r2SCAN gives ordered CaAgBiSe1.5S1.5 in Pm, no. 6 a mean distance from the Ca site to its 10 nearest neighbours of 3.325 Å.
r2SCAN gives CaGaP2O8 in C2/m, no. 12 a mean distance from the Ca site to its 10 nearest neighbours of 2.698 Å.